Computed values

With r2SCAN with HSE06 band edges, we obtain for interstitial Co in Dy2O3 (space group Ia-3) (remark: a lower state may be missing; a charge may not be stable; the carriers may be the host's own; a further charge may be stable) a maximum stable charge state, q_max of 4 e. With HSE06, we obtain for Li incorporated on the Ba sublattice in tetragonal barium titanate (remark: the perfect host is probably unstable at 0 K; not checked against measurements) a maximum stable charge state, q_max of 1 e and a lower end of the stable charge-state range of -1 e. With DD-RSH-CAM, we obtain for K incorporated on the Zr sublattice in polar orthorhombic zirconia (remark: a further charge may be stable) a maximum stable charge state, q_max of 3 e and a lower end of the stable charge-state range of -3 e. With r2SCAN with HSE06 band edges, we obtain for Bi incorporated on the S sublattice in zincblende cadmium sulfide (space group F-43m, no. 216) (remark: a further charge may be stable; a charge may not be stable; this method missed its lab check) a maximum stable charge state, q_max of 5 e. With DD-RSH-CAM, we obtain for Ba incorporated on the In sublattice in ordered In0.25Al0.75P (space group P-43m, no. 215) (ordered phase of the alloy) (remark: a charge may not be stable; a further charge may be stable; this method missed its lab check) a maximum stable charge state, q_max of 1 e. With HSE06, we obtain for Cu incorporated on the Zn sublattice in ordered Mg0.5Zn0.5O (space group Pmc21, no. 26) (ordered phase of the alloy) (remark: this method missed its lab check) a maximum stable charge state, q_max of 1 e and a lower end of the stable charge-state range of -1 e. Calculations on Pt incorporated on the Al sublattice in ordered Ga0.75Al0.25P (space group P-43m, no. 215) (ordered phase of the alloy) with r2SCAN with HSE06 band edges (remark: a charge may not be stable) yield a maximum stable charge state, q_max of 2 e and a lower end of the stable charge-state range of -3 e. With r2SCAN with HSE06 band edges, we obtain for As incorporated on the O sublattice in WO3 (tungsten trioxide) (space group P21/c, no. 14) (4e Wyckoff site, 2 W neighbours, mean distance 1.91 Å) (remark: a lower state may be missing; a further charge may be stable; this method missed its lab check) a maximum stable charge state, q_max of 7 e.